Relaxed structures from a DFT study of SiCl3CH3 adsorbed on Co(0001)

They can include metastable forms and reference structures, such as a clean host or a free molecule. Learned potentials proposed many of the starting structures, and made any amorphous part.

A slab (CCl3Co64H3Si, net moment 103.9 μB), relaxed in rev-vdW-DF2 with the first 32 atoms held:
72
Lattice="9.913 0 0 -4.9565 8.5849 0 0 0 25" pbc="T T F"
Co 0 1.431 6
Co 2.478 1.431 6
Co 4.957 1.431 6
Co 7.435 1.431 6
Co -1.239 3.577 6
Co 1.239 3.577 6
Co 3.717 3.577 6
Co 6.196 3.577 6
Co -2.478 5.723 6
Co 0 5.723 6
Co 2.478 5.723 6
Co 4.957 5.723 6
Co -3.717 7.87 6
Co -1.239 7.87 6
Co 1.239 7.87 6
Co 3.717 7.87 6
Co 1.239 0.715 8.001
Co 3.717 0.715 8.001
Co 6.196 0.715 8.001
Co 8.674 0.715 8.001
Co 0 2.862 8.001
Co 2.478 2.862 8.001
Co 4.957 2.862 8.001
Co 7.435 2.862 8.001
Co -1.239 5.008 8.001
Co 1.239 5.008 8.001
Co 3.717 5.008 8.001
Co 6.196 5.008 8.001
Co -2.478 7.154 8.001
Co 0 7.154 8.001
Co 2.478 7.154 8.001
Co 4.957 7.154 8.001
Co 0.009 1.431 10.046
Co 2.49 1.424 10.036
Co 4.967 1.425 10.039
Co 7.445 1.425 10.037
Co 1.244 3.566 10.046
Co 3.728 3.572 10.038
Co 6.206 3.571 10.038
Co -2.465 5.713 10.045
Co 0.005 5.715 10.044
Co 2.49 5.718 10.034
Co 4.967 5.718 10.04
Co -3.709 7.862 10.036
Co -1.229 7.865 10.036
Co 1.25 7.863 10.038
Co 3.728 7.863 10.039
Co -1.222 3.574 10.062
Co 1.253 0.701 11.97
Co 3.727 0.712 11.981
Co 6.202 0.71 11.983
Co 8.675 0.7 11.973
Co 0.014 2.85 12.025
Co 2.497 2.857 11.974
Co 4.963 2.857 11.983
Co 7.429 2.851 11.975
Co -1.236 5.015 12.014
Co 1.258 5.011 11.963
Co 3.723 5.004 11.981
Co 6.192 5.003 11.976
Co 2.485 7.148 11.981
Co 4.962 7.149 11.983
Co -2.476 7.159 11.971
Co 0.012 7.159 11.975
H 1.857 5.363 14.64
Cl 0.105 2.45 14.879
Cl -1.529 5.343 14.974
C 1.615 5.19 15.703
Si 0.017 4.283 15.845
H 2.426 4.601 16.157
H 1.542 6.163 16.21
Cl -0.485 3.926 17.801

A slab (CCl3Co64H3Si, net moment 103.9 μB), relaxed in rev-vdW-DF2 with the first 32 atoms held:
72
Lattice="9.913 0 0 -4.9565 8.5849 0 0 0 25" pbc="T T F"
Co 0 1.431 6
Co 2.478 1.431 6
Co 4.957 1.431 6
Co 7.435 1.431 6
Co -1.239 3.577 6
Co 1.239 3.577 6
Co 3.717 3.577 6
Co 6.196 3.577 6
Co -2.478 5.723 6
Co 0 5.723 6
Co 2.478 5.723 6
Co 4.957 5.723 6
Co -3.717 7.87 6
Co -1.239 7.87 6
Co 1.239 7.87 6
Co 3.717 7.87 6
Co 1.239 0.715 8.001
Co 3.717 0.715 8.001
Co 6.196 0.715 8.001
Co 8.674 0.715 8.001
Co 0 2.862 8.001
Co 2.478 2.862 8.001
Co 4.957 2.862 8.001
Co 7.435 2.862 8.001
Co -1.239 5.008 8.001
Co 1.239 5.008 8.001
Co 3.717 5.008 8.001
Co 6.196 5.008 8.001
Co -2.478 7.154 8.001
Co 0 7.154 8.001
Co 2.478 7.154 8.001
Co 4.957 7.154 8.001
Co 0.012 1.434 10.048
Co 2.49 1.424 10.036
Co 4.966 1.424 10.037
Co 7.444 1.43 10.042
Co 1.243 3.568 10.048
Co 3.728 3.574 10.037
Co 6.21 3.571 10.043
Co -2.468 5.717 10.039
Co 0.01 5.718 10.037
Co 2.489 5.717 10.039
Co 4.967 5.717 10.041
Co -3.707 7.863 10.038
Co -1.229 7.863 10.039
Co 1.25 7.864 10.038
Co 3.728 7.862 10.034
Co -1.226 3.564 10.062
Co 1.253 0.7 11.974
Co 3.726 0.71 11.982
Co 6.199 0.704 11.976
Co 8.679 0.698 11.964
Co 0.015 2.856 12.035
Co 2.499 2.857 11.969
Co 4.955 2.857 11.973
Co 7.428 2.855 12.005
Co -1.234 5.018 11.975
Co 1.254 5.016 11.972
Co 3.725 5.006 11.983
Co 6.199 5.011 11.977
Co -2.471 7.151 11.983
Co 0.008 7.152 11.982
Co 2.487 7.151 11.981
Co 4.963 7.151 11.981
H 8.649 0.004 14.648
Cl 0.38 2.991 14.813
Cl 6.978 2.937 15.061
C 8.733 0.301 15.707
Si -1.207 2.138 15.851
H 4.719 8.488 16.111
H 2.931 8.453 16.262
Cl -1.049 2.752 17.801

A slab (CCl3Co64H3Si, net moment 103.9 μB), relaxed in rev-vdW-DF2 with the first 32 atoms held:
72
Lattice="9.913 0 0 -4.9565 8.5849 0 0 0 25" pbc="T T F"
Co 0 1.431 6
Co 2.478 1.431 6
Co 4.957 1.431 6
Co 7.435 1.431 6
Co -1.239 3.577 6
Co 1.239 3.577 6
Co 3.717 3.577 6
Co 6.196 3.577 6
Co -2.478 5.723 6
Co 0 5.723 6
Co 2.478 5.723 6
Co 4.957 5.723 6
Co -3.717 7.87 6
Co -1.239 7.87 6
Co 1.239 7.87 6
Co 3.717 7.87 6
Co 1.239 0.715 8.001
Co 3.717 0.715 8.001
Co 6.196 0.715 8.001
Co 8.674 0.715 8.001
Co 0 2.862 8.001
Co 2.478 2.862 8.001
Co 4.957 2.862 8.001
Co 7.435 2.862 8.001
Co -1.239 5.008 8.001
Co 1.239 5.008 8.001
Co 3.717 5.008 8.001
Co 6.196 5.008 8.001
Co -2.478 7.154 8.001
Co 0 7.154 8.001
Co 2.478 7.154 8.001
Co 4.957 7.154 8.001
Co 0.011 1.425 10.04
Co 2.493 1.42 10.048
Co 4.96 1.422 10.046
Co 7.446 1.425 10.034
Co -1.228 3.571 10.04
Co 1.247 3.569 10.037
Co 3.728 3.572 10.036
Co 6.206 3.571 10.038
Co -2.468 5.718 10.038
Co 0.009 5.722 10.044
Co 2.49 5.717 10.036
Co 4.967 5.718 10.039
Co -3.707 7.863 10.038
Co 1.245 7.859 10.044
Co 3.728 7.864 10.039
Co -1.223 7.868 10.062
Co 1.234 0.711 11.974
Co 3.721 0.721 12.027
Co 6.215 0.717 11.963
Co 8.68 0.712 11.981
Co 0.005 2.856 11.984
Co 2.48 2.868 11.97
Co 4.97 2.867 11.974
Co 7.442 2.856 11.981
Co -1.237 4.994 11.974
Co 1.252 4.995 11.971
Co 3.726 5.005 11.981
Co 6.202 5.003 11.983
Co -2.483 7.142 11.974
Co 0.014 7.14 12.013
Co 2.495 7.15 11.976
Co 4.962 7.149 11.983
H 6.835 1.019 14.652
Cl 3.434 1.002 14.874
Cl 0.126 6.703 14.976
C 6.556 0.899 15.713
Si 0.003 8.573 15.847
H 7.353 0.34 16.226
H 6.461 1.896 16.168
Cl -0.573 8.324 17.799

A slab (CCl3Co64H3Si, net moment 103.9 μB), relaxed in rev-vdW-DF2 with the first 32 atoms held:
72
Lattice="9.913 0 0 -4.9565 8.5849 0 0 0 25" pbc="T T F"
Co 0 1.431 6
Co 2.478 1.431 6
Co 4.957 1.431 6
Co 7.435 1.431 6
Co -1.239 3.577 6
Co 1.239 3.577 6
Co 3.717 3.577 6
Co 6.196 3.577 6
Co -2.478 5.723 6
Co 0 5.723 6
Co 2.478 5.723 6
Co 4.957 5.723 6
Co -3.717 7.87 6
Co -1.239 7.87 6
Co 1.239 7.87 6
Co 3.717 7.87 6
Co 1.239 0.715 8.001
Co 3.717 0.715 8.001
Co 6.196 0.715 8.001
Co 8.674 0.715 8.001
Co 0 2.862 8.001
Co 2.478 2.862 8.001
Co 4.957 2.862 8.001
Co 7.435 2.862 8.001
Co -1.239 5.008 8.001
Co 1.239 5.008 8.001
Co 3.717 5.008 8.001
Co 6.196 5.008 8.001
Co -2.478 7.154 8.001
Co 0 7.154 8.001
Co 2.478 7.154 8.001
Co 4.957 7.154 8.001
Co 0.01 1.426 10.036
Co 2.489 1.424 10.038
Co 4.967 1.424 10.04
Co 7.443 1.423 10.037
Co -1.228 3.571 10.036
Co 1.25 3.571 10.039
Co 3.728 3.572 10.037
Co 6.205 3.575 10.043
Co -2.472 5.713 10.043
Co 0.011 5.717 10.039
Co 2.489 5.717 10.038
Co -3.714 7.86 10.047
Co -1.228 7.864 10.034
Co 1.25 7.864 10.04
Co 3.733 7.859 10.049
Co 4.972 5.722 10.062
Co 1.252 0.721 11.974
Co 3.725 0.709 11.981
Co 6.201 0.71 11.984
Co 8.675 0.722 11.97
Co 4.959 2.848 11.974
Co 7.448 2.849 11.971
Co 0.009 2.858 11.981
Co 2.485 2.856 11.983
Co -1.222 5.003 11.976
Co 1.245 5.003 11.983
Co 3.713 4.996 11.974
Co 6.21 4.993 12.011
Co 2.473 7.15 11.975
Co -2.458 7.155 11.964
Co 0.006 7.15 11.981
Co 4.962 7.159 12.028
H -1.811 7.397 14.655
Cl 4.697 7.436 14.867
Cl 6.304 4.53 14.99
C -2.096 7.291 15.716
Si 6.206 6.405 15.85
H -1.311 6.723 16.237
H -2.177 8.293 16.162
Cl 5.62 6.178 17.802

A slab (CCl3Co64H3Si, net moment 103.9 μB), relaxed in rev-vdW-DF2 with the first 32 atoms held:
72
Lattice="9.913 0 0 -4.9565 8.5849 0 0 0 25" pbc="T T F"
Co 0 1.431 6
Co 2.478 1.431 6
Co 4.957 1.431 6
Co 7.435 1.431 6
Co -1.239 3.577 6
Co 1.239 3.577 6
Co 3.717 3.577 6
Co 6.196 3.577 6
Co -2.478 5.723 6
Co 0 5.723 6
Co 2.478 5.723 6
Co 4.957 5.723 6
Co -3.717 7.87 6
Co -1.239 7.87 6
Co 1.239 7.87 6
Co 3.717 7.87 6
Co 1.239 0.715 8.001
Co 3.717 0.715 8.001
Co 6.196 0.715 8.001
Co 8.674 0.715 8.001
Co 0 2.862 8.001
Co 2.478 2.862 8.001
Co 4.957 2.862 8.001
Co 7.435 2.862 8.001
Co -1.239 5.008 8.001
Co 1.239 5.008 8.001
Co 3.717 5.008 8.001
Co 6.196 5.008 8.001
Co -2.478 7.154 8.001
Co 0 7.154 8.001
Co 2.478 7.154 8.001
Co 4.957 7.154 8.001
Co 0.008 1.426 10.049
Co 2.489 1.424 10.038
Co 4.967 1.425 10.039
Co 7.448 1.426 10.049
Co -1.229 3.568 10.049
Co 1.248 3.57 10.041
Co 3.728 3.572 10.04
Co 6.208 3.57 10.042
Co -2.468 5.717 10.039
Co 0.01 5.717 10.038
Co 2.49 5.717 10.04
Co 4.966 5.717 10.04
Co -3.707 7.863 10.038
Co -1.229 7.863 10.04
Co 1.249 7.864 10.038
Co 3.728 7.865 10.041
Co 1.254 0.707 11.977
Co 3.725 0.71 11.983
Co 6.196 0.707 11.977
Co 8.681 0.703 11.995
Co 0.014 2.861 11.995
Co 2.491 2.857 11.977
Co 4.959 2.857 11.978
Co 7.435 2.861 11.995
Co -1.232 5.012 11.978
Co 1.249 5.008 11.977
Co 3.725 5.003 11.984
Co 6.201 5.008 11.978
Co 0.007 7.15 11.983
Co 2.483 7.145 11.977
Co 4.967 7.145 11.977
Co -2.47 7.15 11.983
Cl 8.67 0.211 15.214
Cl 0.432 3.093 15.212
Cl 7.012 3.103 15.227
Si 8.679 2.134 15.942
C -1.226 2.131 17.791
H -0.331 1.61 18.161
H 7.793 1.617 18.169
H -1.22 3.163 18.167
